DFT results

Ga2BP3 (Cmc21, no. 36), uniaxially strained by -1.5% along [010]
functional: PET-OMAD-S (machine-learned potential)
energy difference ΔE with respect to the unstrained lattice: 1.918 meV per atom
uniaxial stress (tension positive): -2.482 GPa